First-principles data

CaBi2SnO6 in R3, electrons
functional: HSE06 + spin-orbit coupling
S at carrier concentration 1e+18 cm⁻³ and T = 600 K: -684 μV K⁻¹
S at carrier concentration 1e+19 cm⁻³ and T = 600 K: -486 μV K⁻¹
S at carrier concentration 1e+20 cm⁻³ and T = 600 K: -290 μV K⁻¹
S at carrier concentration 1e+21 cm⁻³ and T = 600 K: -110 μV K⁻¹

rocksalt AgF, negative charge carriers (e⁻)
functional: HSE06 + spin-orbit coupling
S at carrier concentration 1e+18 cm⁻³ and T = 600 K: -474 μV K⁻¹
S at carrier concentration 1e+19 cm⁻³ and T = 600 K: -279 μV K⁻¹
S at carrier concentration 1e+20 cm⁻³ and T = 600 K: -110 μV K⁻¹

Ru2Ge3 in Pbcn, negative charge carriers (e⁻)
functional: r2SCAN + spin-orbit coupling
remark: The undoped crystal's own electrons and holes change the coefficient by 10 μV/K or more up to 10¹⁹ per cm³ at 600 K and up to 10²⁰ at 900 K, and the second set's often at heavier doping and lower temperature too. Those values, of which some even have their sign reversed, hang on the gap, and on giving electrons and holes the same relaxation time. In the DFT code and without spin-orbit coupling, HSE06 gives these bands a gap of 0.87 eV
S at carrier concentration 1e+18 cm⁻³ and T = 600 K: -73 μV K⁻¹
S at carrier concentration 1e+19 cm⁻³ and T = 600 K: -495 μV K⁻¹
S at carrier concentration 1e+20 cm⁻³ and T = 600 K: -314 μV K⁻¹
S at carrier concentration 1e+21 cm⁻³ and T = 600 K: -134 μV K⁻¹

ZnGeF6 in R-3, valence-band holes
functional: HSE06 + spin-orbit coupling
remark: The holes are so heavy that they may hop rather than move in bands, which the calculation assumes
S at carrier concentration 1e+18 cm⁻³ and T = 600 K: 902 μV K⁻¹
S at carrier concentration 1e+19 cm⁻³ and T = 600 K: 704 μV K⁻¹
S at carrier concentration 1e+20 cm⁻³ and T = 600 K: 505 μV K⁻¹
S at carrier concentration 1e+21 cm⁻³ and T = 600 K: 307 μV K⁻¹

wolframite-type MoZnO4, valence-band holes
functional: HSE06 + spin-orbit coupling
S at carrier concentration 1e+18 cm⁻³ and T = 600 K: 807 μV K⁻¹
S at carrier concentration 1e+19 cm⁻³ and T = 600 K: 609 μV K⁻¹
S at carrier concentration 1e+20 cm⁻³ and T = 600 K: 411 μV K⁻¹
S at carrier concentration 1e+21 cm⁻³ and T = 600 K: 215 μV K⁻¹

AuBa2N in R-3m, valence-band holes
functional: HSE06 + spin-orbit coupling
S at carrier concentration 1e+18 cm⁻³ and T = 600 K: 715 μV K⁻¹
S at carrier concentration 1e+19 cm⁻³ and T = 600 K: 518 μV K⁻¹
S at carrier concentration 1e+20 cm⁻³ and T = 600 K: 323 μV K⁻¹
S at carrier concentration 1e+21 cm⁻³ and T = 600 K: 142 μV K⁻¹

Bi2OS2 in P4/nmm, valence-band holes
functional: r2SCAN + spin-orbit coupling
remark: The undoped crystal's own electrons and holes change the coefficient by 10 μV/K or more up to 10¹⁸ per cm³ at 600 K and up to 10¹⁹ at 900 K, and the second set's often at heavier doping and lower temperature too. Those values, of which some even have their sign reversed, hang on the gap, and on giving electrons and holes the same relaxation time. r2SCAN usually makes a gap too narrow. HSE06 gives these bands a gap of 0.64 eV
S at carrier concentration 1e+18 cm⁻³ and T = 600 K: 262 μV K⁻¹
S at carrier concentration 1e+19 cm⁻³ and T = 600 K: 346 μV K⁻¹
S at carrier concentration 1e+20 cm⁻³ and T = 600 K: 156 μV K⁻¹
S at carrier concentration 1e+21 cm⁻³ and T = 600 K: 44 μV K⁻¹

HgCs2O2 in I4/mmm, negative charge carriers (e⁻)
functional: r2SCAN + spin-orbit coupling
S at carrier concentration 1e+18 cm⁻³ and T = 600 K: -739 μV K⁻¹
S at carrier concentration 1e+19 cm⁻³ and T = 600 K: -541 μV K⁻¹
S at carrier concentration 1e+20 cm⁻³ and T = 600 K: -345 μV K⁻¹
S at carrier concentration 1e+21 cm⁻³ and T = 600 K: -166 μV K⁻¹

Sn2OF5 in C2/m, negative charge carriers (e⁻)
functional: HSE06 + spin-orbit coupling
S at carrier concentration 1e+18 cm⁻³ and T = 600 K: -492 μV K⁻¹
S at carrier concentration 1e+19 cm⁻³ and T = 600 K: -297 μV K⁻¹
S at carrier concentration 1e+20 cm⁻³ and T = 600 K: -124 μV K⁻¹

Sn3SrSe4 in Pm, valence-band holes
functional: r2SCAN + spin-orbit coupling
remark: The undoped crystal's own electrons and holes change the coefficient by 10 μV/K or more up to 10¹⁸ per cm³ at 900 K, and the second set's often at heavier doping and lower temperature too. Those values hang on the gap, and on giving electrons and holes the same relaxation time. r2SCAN usually makes a gap too narrow. HSE06 gives these bands a gap of 0.83 eV
S at carrier concentration 1e+18 cm⁻³ and T = 600 K: 468 μV K⁻¹
S at carrier concentration 1e+19 cm⁻³ and T = 600 K: 274 μV K⁻¹
S at carrier concentration 1e+20 cm⁻³ and T = 600 K: 108 μV K⁻¹
S at carrier concentration 1e+21 cm⁻³ and T = 600 K: 65 μV K⁻¹

Cd2SrP2 in P-3m1, negative charge carriers (e⁻)
functional: r2SCAN + spin-orbit coupling
S at carrier concentration 1e+18 cm⁻³ and T = 600 K: -488 μV K⁻¹
S at carrier concentration 1e+19 cm⁻³ and T = 600 K: -299 μV K⁻¹
S at carrier concentration 1e+20 cm⁻³ and T = 600 K: -135 μV K⁻¹
S at carrier concentration 1e+21 cm⁻³ and T = 600 K: -74 μV K⁻¹

BaZrF6 in Cmme, electrons
functional: HSE06 + spin-orbit coupling
remark: The electrons are so heavy that they may hop rather than move in bands, which the calculation assumes
S at carrier concentration 1e+18 cm⁻³ and T = 600 K: -810 μV K⁻¹
S at carrier concentration 1e+19 cm⁻³ and T = 600 K: -612 μV K⁻¹
S at carrier concentration 1e+20 cm⁻³ and T = 600 K: -413 μV K⁻¹
S at carrier concentration 1e+21 cm⁻³ and T = 600 K: -214 μV K⁻¹

InAuSe2 in I-42m, negative charge carriers (e⁻)
functional: HSE06 + spin-orbit coupling
S at carrier concentration 1e+18 cm⁻³ and T = 600 K: -482 μV K⁻¹
S at carrier concentration 1e+19 cm⁻³ and T = 600 K: -290 μV K⁻¹
S at carrier concentration 1e+20 cm⁻³ and T = 600 K: -146 μV K⁻¹
S at carrier concentration 1e+21 cm⁻³ and T = 600 K: -62 μV K⁻¹

CaTiP2O8 in C2/m, negative charge carriers (e⁻)
functional: HSE06 + spin-orbit coupling
S at carrier concentration 1e+18 cm⁻³ and T = 600 K: -779 μV K⁻¹
S at carrier concentration 1e+19 cm⁻³ and T = 600 K: -580 μV K⁻¹
S at carrier concentration 1e+20 cm⁻³ and T = 600 K: -382 μV K⁻¹
S at carrier concentration 1e+21 cm⁻³ and T = 600 K: -181 μV K⁻¹

covellite CuS, valence-band holes
functional: r2SCAN + spin-orbit coupling
remark: The undoped crystal's own electrons and holes change the coefficient by 10 μV/K or more up to 10²¹ per cm³ at 300 K, up to 10²¹ at 600 K and up to 10²¹ at 900 K, and the second set's often at heavier doping and lower temperature too. Those values hang on the overlap, and on giving electrons and holes the same relaxation time. r2SCAN can close a real gap. HSE06 gives these bands no gap
S at carrier concentration 1e+18 cm⁻³ and T = 600 K: 16 μV K⁻¹
S at carrier concentration 1e+19 cm⁻³ and T = 600 K: 16 μV K⁻¹
S at carrier concentration 1e+20 cm⁻³ and T = 600 K: 16 μV K⁻¹
S at carrier concentration 1e+21 cm⁻³ and T = 600 K: 14 μV K⁻¹

PdNi3TiZr2As4 in Pm, valence-band holes
functional: HSE06 + spin-orbit coupling
S at carrier concentration 1e+18 cm⁻³ and T = 600 K: -6 μV K⁻¹
S at carrier concentration 1e+19 cm⁻³ and T = 600 K: -5 μV K⁻¹
S at carrier concentration 1e+20 cm⁻³ and T = 600 K: 2 μV K⁻¹
S at carrier concentration 1e+21 cm⁻³ and T = 600 K: 35 μV K⁻¹

grumiplucite (HgBi2S4), negative charge carriers (e⁻)
functional: r2SCAN + spin-orbit coupling
remark: The undoped crystal's own electrons and holes change the coefficient by 10 μV/K or more up to 10¹⁸ per cm³ at 900 K, and the second set's often at heavier doping and lower temperature too. Those values hang on the gap, and on giving electrons and holes the same relaxation time. r2SCAN usually makes a gap too narrow. HSE06 gives these bands a gap of 1.35 eV
S at carrier concentration 1e+18 cm⁻³ and T = 600 K: -476 μV K⁻¹
S at carrier concentration 1e+19 cm⁻³ and T = 600 K: -284 μV K⁻¹
S at carrier concentration 1e+20 cm⁻³ and T = 600 K: -130 μV K⁻¹
S at carrier concentration 1e+21 cm⁻³ and T = 600 K: -20 μV K⁻¹

marcasite-type OsTe2, valence-band holes
functional: r2SCAN + spin-orbit coupling
remark: The undoped crystal's own electrons and holes change the coefficient by 10 μV/K or more up to 10¹⁹ per cm³ at 900 K, and the second set's often at heavier doping and lower temperature too. Those values hang on the gap, and on giving electrons and holes the same relaxation time. r2SCAN usually makes a gap too narrow. HSE06 gives these bands a gap of 1.07 eV
S at carrier concentration 1e+18 cm⁻³ and T = 600 K: 595 μV K⁻¹
S at carrier concentration 1e+19 cm⁻³ and T = 600 K: 406 μV K⁻¹
S at carrier concentration 1e+20 cm⁻³ and T = 600 K: 231 μV K⁻¹
S at carrier concentration 1e+21 cm⁻³ and T = 600 K: 126 μV K⁻¹

Ba5P4 in Cmce, holes
functional: r2SCAN + spin-orbit coupling
remark: The undoped crystal's own electrons and holes change the coefficient by 10 μV/K or more up to 10¹⁸ per cm³ at 900 K, and the second set's often at heavier doping and lower temperature too. Those values hang on the gap, and on giving electrons and holes the same relaxation time. r2SCAN usually makes a gap too narrow. HSE06 gives these bands a gap of 1.52 eV
S at carrier concentration 1e+18 cm⁻³ and T = 600 K: 640 μV K⁻¹
S at carrier concentration 1e+19 cm⁻³ and T = 600 K: 443 μV K⁻¹
S at carrier concentration 1e+20 cm⁻³ and T = 600 K: 253 μV K⁻¹
S at carrier concentration 1e+21 cm⁻³ and T = 600 K: 89 μV K⁻¹

Mo2WS6 in P3m1, valence-band holes
functional: HSE06 + spin-orbit coupling
S at carrier concentration 1e+18 cm⁻³ and T = 600 K: 545 μV K⁻¹
S at carrier concentration 1e+19 cm⁻³ and T = 600 K: 348 μV K⁻¹
S at carrier concentration 1e+20 cm⁻³ and T = 600 K: 168 μV K⁻¹
S at carrier concentration 1e+21 cm⁻³ and T = 600 K: 52 μV K⁻¹

MgCa3Se4 in P4/mmm, negative charge carriers (e⁻)
functional: HSE06 + spin-orbit coupling
S at carrier concentration 1e+18 cm⁻³ and T = 600 K: -526 μV K⁻¹
S at carrier concentration 1e+19 cm⁻³ and T = 600 K: -330 μV K⁻¹
S at carrier concentration 1e+20 cm⁻³ and T = 600 K: -153 μV K⁻¹
S at carrier concentration 1e+21 cm⁻³ and T = 600 K: -64 μV K⁻¹

In2GeSe in I-42d, valence-band holes
functional: r2SCAN + spin-orbit coupling
remark: The undoped crystal's own electrons and holes change the coefficient by 10 μV/K or more up to 10¹⁸ per cm³ at 300 K, up to 10¹⁹ at 600 K and up to 10²⁰ at 900 K, and the second set's often at heavier doping and lower temperature too. Those values, of which some even have their sign reversed, hang on the gap, and on giving electrons and holes the same relaxation time. r2SCAN usually makes a gap too narrow. HSE06 gives these bands a gap of 0.43 eV
S at carrier concentration 1e+18 cm⁻³ and T = 600 K: -81 μV K⁻¹
S at carrier concentration 1e+19 cm⁻³ and T = 600 K: 287 μV K⁻¹
S at carrier concentration 1e+20 cm⁻³ and T = 600 K: 277 μV K⁻¹
S at carrier concentration 1e+21 cm⁻³ and T = 600 K: 114 μV K⁻¹

Sr4Mg3F14 in P-62m, holes
functional: r2SCAN + spin-orbit coupling
remark: The holes are so heavy that they may hop rather than move in bands, which the calculation assumes
S at carrier concentration 1e+18 cm⁻³ and T = 600 K: 859 μV K⁻¹
S at carrier concentration 1e+19 cm⁻³ and T = 600 K: 661 μV K⁻¹
S at carrier concentration 1e+20 cm⁻³ and T = 600 K: 463 μV K⁻¹
S at carrier concentration 1e+21 cm⁻³ and T = 600 K: 268 μV K⁻¹

Ca2CN2F2 in P-3m1, valence-band holes
functional: HSE06 + spin-orbit coupling
remark: The holes are so heavy that they may hop rather than move in bands, which the calculation assumes
S at carrier concentration 1e+18 cm⁻³ and T = 600 K: 842 μV K⁻¹
S at carrier concentration 1e+19 cm⁻³ and T = 600 K: 643 μV K⁻¹
S at carrier concentration 1e+20 cm⁻³ and T = 600 K: 445 μV K⁻¹
S at carrier concentration 1e+21 cm⁻³ and T = 600 K: 248 μV K⁻¹